According to r2SCAN+rVV10, ZrBr2Cl2 [P2/c, No. 13] has an E_f of -1.87 eV per atom.
At the r2SCAN+rVV10 level, NaBiS2 (sodium bismuth sulfide) [R-3m, No. 166] shows an E_f of -0.90 eV per atom.
At the r2SCAN+rVV10 level, ordered Mg0.4Cd0.6Se [I-4m2, No. 119] shows an E_f of -1.02 eV per atom.
According to r2SCAN, ScW(PO4)3 [R-3] has an E_f of -2.60 eV per atom.